Calculated properties

TiN(111) with a full monolayer of NH in the next-layer N positions, reaction N-H* + Ta(NMe2)5 → N-Ta(NMe2)4* + HNMe2 (first ligand exchange), A = 0.93 nm² per surface cell / rev-vdW-DF2//r²SCAN+rVV10 (remark: not checked against measurements) / E_ads before reaction (negative = bound): -0.81 eV / energy of reaction between isolated reactants and isolated products: 0.32 eV / energy change from the separated reactants to the separated products, at the energetically preferred site found: -0.42 eV / ΔE_rxn from the separated reactants to the adsorbed products, prior to desorption: 1.20 eV
H-passivated Si(110) with a single H on every outermost Si atom, reaction Si-H* + InMe3 → Si-InMe2* + CH4 (ligand exchange on a hydrogen-ended surface), in-plane supercell area of 1.25 nm² / RPBE//r²SCAN+rVV10 (remark: not checked against measurements) / adsorption energy E_ads of the reactant (negative = exothermic): 0.22 eV / E(separated products) − E(separated reactants): -0.71 eV / energy of the adsorbed products relative to the separated reactants, prior to desorption: -0.63 eV / ΔE for desorption of the volatile product: -0.08 eV
β-Si3N4(0001) with 6.0 NH2 and 6.0 NH per nm², reaction Ga-N-H* + TaCl5 → Ga-N-TaCl4* + HCl (next cycle's ligand exchange; following N-H* + GaMe3 → N-GaMe2* + CH4 and then N-GaMe2* + NH3 → N-GaMe(NH2)* + CH4 and then N-GaMe(NH2)* + NH3 → N-Ga(NH2)2* + CH4; the grafted Ga is bonded to one N and one NH2 of the surface), 1.50 nm² cell / rev-vdW-DF2//r²SCAN+rVV10 (remark: not checked against measurements) / adsorption energy E_ads of the reactant (negative = exothermic): -1.94 eV / E(separated products) − E(separated reactants): -1.06 eV / E_rxn at the preferred site among those considered (non-interacting reactants to non-interacting products): -1.27 eV / energy of the adsorbed products relative to the separated reactants, prior to desorption: -1.51 eV / ΔE for desorption of the volatile product: 0.45 eV
clean (111)A surface of GaAs with 2×2 reconstruction, reaction AsH3(g) → AsH2* + H* (dissociative adsorption; AsH2 goes to the Ga atom and H to the As atom) at two bonded surface atoms (bare Ga and bare As), A = 1.66 nm² per surface cell / rev-vdW-DF2//r²SCAN+rVV10 (remark: not checked against measurements) / E_ads before reaction (negative = bound): -0.31 eV / E_rxn (product vs. separated reactants): -0.29 eV
amorphous SiO2 with 4.1 F per nm², etch step (*O)2SiF2 + CHF3(g) → (*O)SiF3 + *OCHF2 (CHF3 breaking the Si-O back bond; once the site has reacted with 1 HF), at the Si that starts bonded to F at 1.56, F at 1.57, O at 1.60 and O at 1.60 Å, whose 1.60 Å bond breaks, 1.45 nm² cell / r²SCAN+rVV10 (remark: not checked against measurements; one patch of a glass that a learned potential made; one site of one small amorphous model; the surface is metastable, as it has a lower form) / adsorption energy E_ads before reaction (negative = exothermic): -0.41 eV / energy of reaction (infinitely separated reactants to product): -0.43 eV / energy of reaction from isolated reactants to product at the most favorable site sampled: -0.54 eV
α-Al₂O₃(0001) bearing 15.3 bridging OH per nm² (hydroxylated), reaction O-H* + InMe2(dmp) → O-InMe(dmp)* + CH4 (first ligand exchange; dmp = 3-dimethylaminopropyl), in-plane supercell area of 1.37 nm² / HSE06-D3(BJ)//r²SCAN+rVV10 (remark: not checked against measurements; a bond of the adsorbed molecule has already changed) / adsorption energy E_ads of the reactant (negative = exothermic): -1.24 eV
clean GaN(10-10) surface, reaction SiH4(g) → SiH3* + H* (dissociative adsorption; SiH3 goes to the N atom and H to the Ga atom) at two top atoms that face each other across a trough (bare Ga and bare N), A = 1.32 nm² per surface cell / RPBE//r²SCAN+rVV10 (remark: not checked against measurements) / E_ads before reaction (negative = bound): 0.05 eV / E_rxn (product vs. separated reactants): -0.96 eV
MgCl₂ surface with (10-14) orientation, ligand transfer Cl* + Htfac → tfac* + HCl (tfac = trifluoroacetylacetonate), which hands tfac to a top Mg atom (originally bonded to 5 Cl), surface area of 1.56 nm² per cell / RPBE//r²SCAN+rVV10 (remark: not checked against measurements) / E_ads before reaction (negative = bound): -0.04 eV / E_rxn, isolated reactants to isolated products: 0.43 eV / ΔE_rxn (separated reactants → adsorbed products, before desorption): 0.66 eV
Ge(111), with one H on each top Ge atom, etch step (*Ge)3Ge• + BCl3(g) → (*Ge)3GeCl + BCl2(g) (the dangling bond taking Cl from BCl3), 1.25 nm² cell / r²SCAN+rVV10 (remark: not checked against measurements; a state is metallic, and so sensitive to the k-mesh) / adsorption energy E_ads before reaction (negative = exothermic): -0.65 eV
amorphous Si2N2O with 1.7 NH2, 3.4 OH and 3.4 NH per nm², etch step (*NH)2(*O)SiF + HF(g) → (*NH)(*O)SiF2 + *NH2 (HF breaking the Si-N back bond, with a neighbouring group of the surface as the proton's relay), at a site where one Si atom starts bonded to F at 1.59, O at 1.64, N at 1.69, N at 1.71 Å, 1.18 nm² cell / rev-vdW-DF2//r²SCAN+rVV10 (remark: not checked against measurements; one patch of a glass that a learned potential made; one site of one small amorphous model; the surface is metastable, as it has a lower form) / E_ads before reaction (negative = bound): -0.91 eV
non-crystalline Ta₂O₅ with 4.7 surface OH per nm², reaction O-Hf(NMe2)3* + H2O → O-Hf(NMe2)2(OH)* + HNMe2 (co-reactant's ligand exchange; following O-H* + Hf(NMe2)4 → O-Hf(NMe2)3* + HNMe2; the grafted Hf is bonded to one O and one OH of the surface), A = 1.27 nm² per surface cell / RPBE//r²SCAN+rVV10 (remark: not checked against measurements; one patch of a glass that a learned potential made; the starting surface has a lower form) / E_ads before reaction (negative = bound): -0.13 eV
unmodified (10-10) surface of B4-type (wurtzite) ZnO, ligand transfer O* + PF5 → O-PF4* + F*, which hands F to a top Zn atom (originally bonded to 3 O), surface area of 1.34 nm² per cell / ωB97M-V//r²SCAN+rVV10 (remark: not checked against measurements) / E_ads before reaction (negative = bound): -2.14 eV / product energy with respect to the separated reactants: -2.04 eV
fluorine-terminated m-ZrO₂(-111) with a F surface density of 18.0 nm⁻², ligand transfer F* + AlCl(CH3)2 → CH3* + AlFCl(CH3), which hands CH3 to a top Zr atom (originally bonded to 5 F and 3 O; already with 1 CH3 in place of as many F), surface area of 1.33 nm² per cell / HSE06-D3(BJ)//r²SCAN+rVV10 (remark: not checked against measurements; the starting surface has a lower form; the surface is metastable, as it has a lower form) / E_ads before reaction (negative = bound): -1.69 eV / E_rxn, isolated reactants to isolated products: 0.60 eV
sixfold-coordinated site on the α-AlF₃ (01-12) surface, ligand transfer F* + HCOOH → HCOO* + HF, which hands HCOO to a top Al atom (originally bonded to 6 F), surface area of 1.92 nm² per cell / HSE06-D3(BJ)//r²SCAN+rVV10 (remark: not checked against measurements) / E_ads before reaction (negative = bound): -2.02 eV / E_rxn, isolated reactants to isolated products: -1.06 eV
clean InAs(110), reaction Zn(CH3)2(g) → ZnCH3* + CH3* (dissociative adsorption; ZnCH3 goes to the As atom and CH3 to the In atom) at two bonded surface atoms (bare In and bare As), 1.57 nm² cell / rev-vdW-DF2//r²SCAN+rVV10 (remark: not checked against measurements) / E_ads before reaction (negative = bound): -0.54 eV / E_rxn (product vs. separated reactants): -0.83 eV
InF3(01-12), ligand transfer F* + Al(C2H5)3 → C2H5* + AlF(C2H5)2, which hands C2H5 to a top In atom (originally bonded to 6 F), 1.17 nm² cell / rev-vdW-DF2//r²SCAN+rVV10 (remark: not checked against measurements) / E_ads before reaction (negative = bound): -2.16 eV / E_rxn, isolated reactants to isolated products: -0.85 eV / ΔE_rxn (separated reactants → adsorbed products, before desorption): -2.27 eV / desorption energy of the gaseous reaction product: 1.42 eV / reaction energy ΔE = E(separated products) − E(separated reactants), lowest-energy surface structure found: -0.90 eV
hydroxyl-terminated β-Ga₂O₃(010), 5.8 terminal OH and 5.8 bridging OH per nm², reaction O-H* + Ga(tBu)3 → O-Ga(tBu)2* + isobutane (first ligand exchange), A = 1.37 nm² per surface cell / RPBE//r²SCAN+rVV10 (remark: not checked against measurements) / E_ads before reaction (negative = bound): 0.93 eV / energy of reaction between isolated reactants and isolated products: -0.93 eV / energy change from the separated reactants to the separated products, at the energetically preferred site found: -1.30 eV / ΔE_rxn from the separated reactants to the adsorbed products, prior to desorption: -0.59 eV / energy cost of desorbing the gaseous product from the surface: -0.34 eV
clean AlSb(110) surface, reaction Zn(CH3)2(g) → ZnCH3* + CH3* (dissociative adsorption; ZnCH3 goes to the Sb atom and CH3 to the Al atom) at two bonded surface atoms (bare Al and bare Sb), A = 1.61 nm² per surface cell / HSE06-D3(BJ)//r²SCAN+rVV10 (remark: not checked against measurements) / E_ads before reaction (negative = bound): -1.25 eV / E_rxn (product vs. separated reactants): -1.73 eV
hydroxylated monoclinic HfO2(-111), with 2.3 terminal OH and 2.3 bridging OH per nm², reaction O-H* + GeF4 → O-GeF3* + HF (first ligand exchange), 1.31 nm² cell / RPBE//r²SCAN+rVV10 (remark: not checked against measurements; other bonds change too) / adsorption energy E_ads of the reactant (negative = exothermic): -1.00 eV
zinc-blende ZnS(110), with one H2S for each top Zn, a third of them split into SH and H, reaction S-H* + WF6 → S-WF5* + HF (first ligand exchange), 1.22 nm² cell / ωB97M-V//r²SCAN+rVV10 (remark: not checked against measurements; the reference surface relaxed to a lower form) / E_ads before reaction (negative = bound): -0.33 eV / energy of reaction between isolated reactants and isolated products: 0.07 eV / ΔE_rxn from the separated reactants to the adsorbed products, prior to desorption: -0.26 eV / energy cost of desorbing the gaseous product from the surface: 0.33 eV